Ba1 Cu1 O3 Sr1 [No. 12] by r2SCAN meta-GGA → phonon free energy at 50 K 45 meV/atom, phonon free energy at 100 K 43 meV/atom, phonon free energy at 200 K 30 meV/atom, phonon free energy at 298 K 7 meV/atom, phonon free energy at 600 K -103 meV/atom, phonon free energy at 1000 K -307 meV/atom